DFT results

rearranged form of amorphous Si3N4 with NH2 and NH, after replacing 1.7 NH2 per nm² by Br, reaction NH2(surface) + 1/2 Br2(g) → Br(surface) + 1/2 N2(g) + H2(g), 1.16 nm² cell | RPBE//r2SCAN+rVV10 (remark: not checked against measurements; its edge-sharing tetrahedra may be unusually reactive; one patch of a glass that a learned potential made) | avg. reaction energy, zero to current coverage -0.08 eV
Si(111) with one H on each top Si atom, etch step (*Si)SiHCl2 + H(g) → *Si• + SiH2Cl2(g) (H• breaking the last Si-Si back bond), 1.15 nm² supercell | RPBE//r2SCAN+rVV10 (remark: r2SCAN+rVV10 missed its lab check on barriers; no saddle was found; semilocal DFT tends to lower or remove radicals' barriers) | overall activation barrier including product desorption (maximum energy increase from any state to a subsequent one) 0.00 eV
C vacancy with N in place of Si beside it near the interface of SiO2 on the polar faces of 4H-SiC, 3.8 Å inside 4H-SiC from interface 1, SiO$_2$/4H-SiC on the (0001) Si face | HSE06 (remark: one site in one model; the defect moves or rebonds away from this site; includes a wider rearrangement of the stack; a broken-symmetry spin state; this method missed its lab check) | thermodynamic transition level ε(0/-1) relative to the 4H-SiC valence band maximum 1.54 eV
removal of one neutral oxygen atom from NbO(OH)⁺ in vacuum to leave Nb(OH)⁺ | ωB97M-V//ωB97X-D3(BJ) (remark: not checked against measurements) | 0 K dissociation energy 6.55 eV
m-zirconia, Te$_{\mathrm{O}}$ center, net charge 0, at the O lattice position having 3 Zr atoms 2.05 to 2.16 Å away | r²SCAN | average Bader charge of 3 O atoms 3.0 Å from the defect center -1.34 e | net atomic charge from Bader analysis for one O atom 3.1 Å from the center of the defect -1.31 e | net atomic charge from Bader analysis for one O atom 3.2 Å from the center of the defect -1.31 e | net atomic charge from Bader analysis for one Zr atom 3.2 Å from the center of the defect 2.65 e | net atomic charge from Bader analysis for one Zr atom 3.4 Å from the center of the defect 2.65 e | net atomic charge from Bader analysis for one O atom 4.2 Å from the center of the defect -1.35 e
gaseous SiF3(NHMe) | PBE0-D3(BJ) | permanent electric dipole moment 2.97 D | highest occupied molecular orbital eigenvalue, ε$_{HOMO}$ -7.83 eV | calculated energy difference between the LUMO and the HOMO 7.42 eV | zero-point energy (ZPE) 169.1 kJ mol⁻¹ | standard molar entropy S°_m(298 K) 361 J/(mol K) | harmonic frequency of the strongest IR band 957 cm-1
amorphous gallium zinc oxide with an atomic Ga:Zn ratio of 1:1, O atom (bonded to 1 Ga and 2 Zn; 2.81 Å from the defect) at an O vacancy holding one H (charge +1; as H on metal; the missing O was bonded to 3 Ga; nearest metals Ga at 1.7 Å, Ga at 2.0 Å, Ga at 2.7 Å, Zn at 3.2 Å and Zn at 3.2 Å) | r²SCAN (remark: not checked against measurements; a learned potential made the glass; without the cell's charged background, about 0.2 eV higher per unit of positive charge; with the core hole its sign may differ) | initial-state contribution to the O 1s binding energy shift from the average over O atoms in the defect-free film -0.25 eV | initial-state O 1s core-level shift (CLS) from the same atom's binding energy in the pristine structure 0.09 eV
BuPO3H2 adsorbed on amorphous HfO2 with 6.7 OH per nm², molecular adsorption, coverage 0.42 nm⁻² | rev-vdW-DF2//r2SCAN+rVV10 (remark: not checked against measurements; one small patch, and a learned potential made the glass; at best metastable, as a reacted form is lower in r2SCAN+rVV10) | E$_{slab}$+ads − E$_{slab}$ − E$_{ads}$,free -1.76 eV
ZnF2(110), reaction Zn(C2H5)* + F* + Zn(C2H5)2(g) → Zn(C2H5)2* + ZnF(C2H5)(g) at a top Zn atom (originally bonded to 5 F), 1.65 nm² cell | ωB97M-V//r2SCAN+rVV10 (remark: not checked against measurements; a state may be metastable) | energy change on ligand uptake 1.73 eV
bare NiSi(010), in the setting Pnma, whose b is the shortest axis, F atom (bonded to W; F-W 1.87 Å) of intact adsorbed WF6, coverage 0.89 per nm² | RPBE ΔSCF on r2SCAN+rVV10 geometries (remark: its lab check passed, but had no case like this; the thin slab distorts; the surface is metastable, as it has a lower form; partly dissociated, with a bond stretched by over 18%; at best metastable, as a reacted form is lower) | F 1s BE (vs. E$_F$, one-point calibration to experiment) 684.21 eV
gaseous CoCp(CO)(OH2) | PBE0-D3(BJ) (remark: a ground state's spin is unsure) | permanent electric dipole moment 3.75 D | highest occupied molecular orbital eigenvalue, ε$_{HOMO}$ -5.29 eV | calculated energy difference between the LUMO and the HOMO 4.25 eV | zero-point energy (ZPE) 303.6 kJ mol⁻¹ | standard molar entropy S°_m(298 K) 439 J/(mol K) | harmonic frequency of the strongest IR band 2088 cm-1
gas-phase ligand exchange between Ni(TMEDA)Cl$_2$ and AlH$_3$ to give NiH(TMEDA)Cl and AlH$_2$Cl, tmeda: tetramethylethylenediamine | ωB97M-V//ωB97X-D3(BJ) (remark: not checked against measurements; a ground state's spin is unsure) | molar reaction enthalpy Δ$_r$H at T = 298 K 5.4 kJ mol⁻¹ | reaction Gibbs energy Δ$_r$G at 100 °C and 1 bar -3.3 kJ mol⁻¹ | reaction Gibbs energy Δ$_r$G at 200 °C and 1 bar -5.8 kJ mol⁻¹ | reaction Gibbs energy Δ$_r$G at 300 °C and 1 bar -8.3 kJ mol⁻¹ | reaction Gibbs energy Δ$_r$G at 400 °C and 1 bar -10.8 kJ mol⁻¹
HfSiO4 (I41/amd), B on Si's site next to a vacancy of O, in its lowest form at each charge | HSE06 (remark: the supercell may bias an open shell's anisotropy; not checked against measurements) | formation energy change ΔE$_{form}$ of the defect in charge state 0 for a -1.5% hydrostatic change in cell volume -118 meV | formation energy change ΔE$_{form}$ of the defect in charge state 0 for a +1.5% hydrostatic change in cell volume 101 meV | change in defect formation energy at -2% biaxial strain in the (001) plane for charge state 0 -186 meV | change in defect formation energy at +2% biaxial strain in the (001) plane for charge state 0 76 meV | formation energy at -1% strain under [100] uniaxial stress relative to the unstrained crystal, charge state 0, energetically most favourable orientation -48 meV | formation energy at +1% strain under [100] uniaxial stress relative to the unstrained crystal, charge state 0, energetically most favourable orientation 7 meV
2H-MoSe2 (P63/mmc), Zn on Mo's site | r2SCAN+rVV10 (remark: this charge state isn't settled) | nearest-neighbour distance d$_{NN}$ of Zn (neighbour: Se), charge 0 2.56 Å | off-center displacement of Zn (charge state 0) 0.23 Å | nearest-neighbour distance d$_{NN}$ of Zn (neighbour: Se), charge -1 2.56 Å | off-center displacement of Zn (charge state -1) 0.10 Å
V_O with added H near the a-Al$_2$O$_3$/a-InGaZn$_4$O$_7$ interface, a-InGaZn$_4$O$_7$ side of interface 2, d = 0.2 Å | HSE06 (remark: one site in one model; shallow levels aren't counted; the passivant doesn't stay bonded at the defect; includes a wider rearrangement of the stack) | most stable charge state over the full E$_F$ range of the a-InGaZn$_4$O$_7$ bandgap 3 e
organosilica glass (SiCOH) with Si:CH3 = 3:1 (model composition Si$_{30}$C$_{10}$O$_{55}$H$_{30}$), reaction Si-CH3 + HF → Si-F + CH4 of one molecule with one Si-CH3 bond, at one 1.83 Å bond picked for a low product, with the attacked Si bonded to 3 O and 1 C, and the leaving C to 3 H and 1 Si at angles of 110°, 111° and 112° to the bond, in the product | r2SCAN+rVV10 (remark: the glass is a bond-switching model) | internuclear distance r between the attacked silicon and the fluorine of the attacking molecule 1.58 Å